Calculated properties

Compound & System & Method & Remark & Net spin moment of the cell [μB] \\
\hline
GeSSe & neutral Se-site vacancy (VSe) in a sheet, with -1% equibiaxial in-plane strain applied to a 36-atom cell & DFT-LDA & doubtful & 0.000 \\